Calculated properties

Crystal  Functional  Remark  Result
crystalline Zr3TaN4 gate on a-Al2O3  r2SCAN  a learned potential made the glass; this method failed its lab check  effective work function 4.890 eV
largely disordered Zr3Cu gate on a-ZrO2, with 4.5 interfacial O atoms per nm²  r2SCAN  a learned potential made the glass; this method failed its lab check  effective work function 3.578 eV
Ir3Al gate on a-HfO2  r2SCAN  a learned potential made the glass; this method failed a lab check: effective work function on HfO₂  effective work function 4.429 eV
Cd3Ni gate on a-Al2O3  r2SCAN  a learned potential made the glass; this method failed a lab check: effective work function on HfO₂  effective work function 3.801 eV
crystalline Pd3Mo on amorphous Al2O3 with 7 O/nm² between them  r2SCAN  a learned potential made the glass; this method failed its lab check  effective work function 5.841 eV
Y3Re on amorphous HfO2  r2SCAN  a learned potential made the glass; this method failed a lab check: effective work function on HfO₂  effective work function 3.281 eV
crystalline Ag on amorphous Al2O3 with 4.5 O/nm² between them  r2SCAN  a learned potential made the glass; this method failed its lab check  effective work function 5.735 eV
crystalline ZrAlC2 gate on a-HfSiO4  r2SCAN  a learned potential made the glass; this method failed its lab check  effective work function 3.910 eV
FeW gate on a-ZrO2  r2SCAN  a learned potential made the glass; this method failed a lab check: effective work function on HfO₂  effective work function 4.163 eV
largely disordered AlPt on amorphous ZrO2 with 2 O/nm² between them  r2SCAN  a learned potential made the glass; this method failed its lab check  effective work function 3.873 eV
Ir3Pb gate on a-ZrO2  r2SCAN  a learned potential made the glass; this method failed a lab check: effective work function on HfO₂  effective work function 4.418 eV
AlCu gate on a-Al2O3  r2SCAN  a learned potential made the glass; this method failed a lab check: effective work function on HfO₂  effective work function 3.929 eV
crystalline Mo3TiC4 gate on a-HfO2  r2SCAN  a learned potential made the glass; this method failed its lab check  effective work function 4.434 eV
largely disordered Al3Os gate on a-Al2O3  r2SCAN  a learned potential made the glass; this method failed its lab check  effective work function 3.883 eV
Nb3Ta on amorphous Al2O3  r2SCAN  a learned potential made the glass; this method failed a lab check: effective work function on HfO₂  effective work function 3.980 eV
Ni3W gate on a-SiO2  r2SCAN  a learned potential made the glass  effective work function 4.273 eV; work function of the parted electrode 4.523 eV; unrelaxed work of separation 0.565 J/m²